Computed values

With r2SCAN, we obtain for SrRuZnGa<sub>2</sub> (space group P4/mmm, #123) an electric field gradient V<sub>zz</sub> at Sr of 0.55 ×10²¹ V/m², a strontium electric field gradient (EFG) asymmetry parameter of 0.00, a magnitude of e²qQ/h at the Sr site of 4.04 MHz, a highest Sr NQR frequency of 0.674 MHz, an electric field gradient V<sub>zz</sub> at Ru of -0.89 ×10²¹ V/m² and a ruthenium electric field gradient (EFG) asymmetry parameter of 0.00. Calculations on LaFe<sub>2</sub>Ga<sub>2</sub>B (space group P4/mmm, #123) with r2SCAN yield an electric field gradient V<sub>zz</sub> at Ga of 1.62 ×10²¹ V/m², a gallium electric field gradient (EFG) asymmetry parameter of 0.18, a magnitude of e²qQ/h at the Ga site of 6.69 MHz, a highest Ga NQR frequency of 3.36 MHz, an electric field gradient V<sub>zz</sub> at B of 1.38 ×10²¹ V/m² and a boron electric field gradient (EFG) asymmetry parameter of 0.05.